MoP [P-6m2], at 8 GPa / PBEsol / single-crystal elastic constant C13 196.7 GPa / single-crystal elastic constant C33 570.9 GPa / single-crystal elastic constant C44 205.4 GPa / Voigt-Reuss-Hill Poisson ratio ν$_{VRH}$ 0.257 / polycrystalline longitudinal sound velocity 7.928 km/s / transverse elastic wave velocity in the polycrystal 4.537 km/s
GaAlP2 [P-4m2] / PBEsol / single-crystal elastic constant C13 63.79 GPa / single-crystal elastic constant C33 131.4 GPa / single-crystal elastic constant C44 62.86 GPa / Voigt-Reuss-Hill Poisson ratio ν$_{VRH}$ 0.261 / empirically predicted hardness H$_{V}$ 7.426 GPa / polycrystalline longitudinal sound velocity 6.838 km/s
InTe-II / PBEsol / lattice parameter along the a axis 6.160 angstrom / crystal density 6.890 g/cm3 / mean nearest-neighbour (NN) spacing 3.080 angstrom / shortest In–neighbor distance in the first coordination shell 3.080 angstrom / distance from indium to the furthest atom in its first coordination sphere 3.080 angstrom; vs observed: a = 6.16 Å (NaCl type, made at high pressure and temperature); InTe (tetragonal, I4/mcm): density = 6.29 g/cm³
zinc-blende AlAs [F-43m], +4.5% uniaxial strain along [001] / LAK / softest optical mode frequency at q = 0 (negative if unstable) 352.9 cm-1
Al$_{3}$AsSb$_{2}$ [No. 156], +3% uniaxial strain along [0001], other dimensions held / WC (remark: doubtful: the gap is so narrow that the bands may be inverted) / electron effective mass 0.08 m0
TaTiNbN$_{3}$ [No. 107] / r2SCAN / ρ$_{0}$ × λ (∥ c) 7.885 10⁻¹⁶ Ω m²
MgZnTe2 [P-4m2], +0.5% biaxial strain in the (001) plane / MS2 / electron effective mass 0.16 m0
ordered Ga$_{0.5}$Al$_{0.5}$N [No. 160], at 1.5 GPa / PBEsol+SOC / electron effective mass 0.23 m0
Nb$_{2}$CAs MAX phase / PBE / electronic density of states near the Fermi level (within about 0.2 eV) 0.375 states/eV per atom
PdRh3 [Pm-3m] / revPBE / electronic density of states near the Fermi level (within about 0.4 eV) 1.664 states/eV per atom
InAl$_{2}$NAs$_{2}$ [No. 119] / PET-OMat-S+D3(BJ) (machine-learned potential) (remark: without LO-TO splitting) / top zone-centre optical mode 444 cm-1
SbCuS$_{2}$ [No. 156] / revPBE / harmonic mean of the directional hole effective masses 0.658 m0